Simulation summary

We ran PBEsol on the (110) face of Ag8Ga (I4/mmm) (film thickness 12.1 Å) and found that its workfunction is 4.3 eV.
We ran HSE12 on In7FeP8 (Fmm2) (close pair) and found that its calculated largest energy gap near the Fermi level is 0.959 eV and its calculated HOMO-LUMO gap is 0.959 eV.